Simulation summary

Ge₂BiSbSe₅ (No. 8) by DFT (r2SCAN) → average nearest-neighbor distance at the 6-coordinate Ge site 2.905 Å
ordered MgGe₂S₁.₅Se₁.₅ (No. 8) by hybrid DFT (HSE06) → average nearest-neighbor distance at the 6-coordinate Ge site 2.804 Å
Hf₂GePtS₈ (No. 12) by hybrid DFT (HSE06) → average nearest-neighbor distance at the 6-coordinate Ge site 2.432 Å
Ge3Se2Te (C2/c) by DFT (r2SCAN) → average nearest-neighbor distance at the 6-coordinate Ge site 2.881 Å
GeZr2O6 (Cm) by DFT (r2SCAN) → average nearest-neighbor distance at the 6-coordinate Ge site 1.951 Å
SrGeP₂O₈ (No. 12) by DFT (r2SCAN) → average nearest-neighbor distance at the 6-coordinate Ge site 1.871 Å
ordered GeS₀.₂₅Te₀.₇₅ (No. 12) by DFT (r2SCAN) → average nearest-neighbor distance at the 6-coordinate Ge site 2.920 Å
ordered Ge₀.₂₅Sn₀.₇₅O₂ (No. 12) by DFT (r2SCAN) → average nearest-neighbor distance at the 6-coordinate Ge site 1.923 Å
Ge6S2Se3Te (C2/m) by DFT-PBEsol → average nearest-neighbor distance at the 6-coordinate Ge site 2.793 Å
ZnGeO₃ (No. 12) by DFT (r2SCAN) → average nearest-neighbor distance at the 6-coordinate Ge site 1.928 Å
Ge₆Se₂Te₃S (No. 5) by DFT-PBEsol → average nearest-neighbor distance at the 6-coordinate Ge site 2.888 Å
ordered GeS₀.₂Te₀.₈ (No. 12) by DFT (r2SCAN) → average nearest-neighbor distance at the 6-coordinate Ge site 2.934 Å
GeBrI (C2/m) by r²SCAN+rVV10 → average nearest-neighbor distance at the 6-coordinate Ge site 2.910 Å
Ge₃Sn₃Se₂Te₄ (No. 12) by DFT (r2SCAN) → average nearest-neighbor distance at the 6-coordinate Ge site 3.003 Å